Crystal & Case & Method & Hole eff. mass (directional harmonic avg.) [m0] & experiment \\
\hline
paraelectric LN & at 16 GPa & PBE+D2 & 0.768 & - \\
33R-carborundum & -1.5% uniaxial strain along [11-20] & GFN1-xTB (tight binding) & 1.092 & unstrained SiC (alpha, wurtzite, P63mc): hole mass 1 m_e (300 K) \\